DFT results

formula	space group	system	method	change in the relaxation volume on pairing [Å³]	largest displacement of a host atom [Å]	Bader charge of In [e]	shortest In-Cu distance [Å]	displacement of In off the lattice site [Å]	Bader charge of Pt [e]
cubic copper (Cu)	Fm-3m	substitutional In-Pt pair (both on Cu sites), separated by 4.41 Å, their lattice sites by 4.37 Å, 2 host atoms adjacent to both, 108-site supercell	r2SCAN	0.1	0.10	0.43	2.60	0.02	-0.74